compound, functional, remark, result
silylation channel of the gas-phase HfF₄ + Si₂H₆ reaction leading to Hf(SiH₃)F₃ + SiH₃F, PW6B95-D3(BJ)//ωB97X-D3(BJ), not checked against measurements, "enthalpy of activation at 298 K (singlet pathway, from separated reactants) 124.3 kJ mol⁻¹"
gas-phase reaction InEt3 + H2O → InEt2(OH) + C2H6, CCSD(T)//PBE0-D3(BJ), not checked against measurements; the barrier from the reactants' complex may be much higher, one-step barrier height in enthalpy at 298 K with respect to the free reactants 37.0 kJ mol⁻¹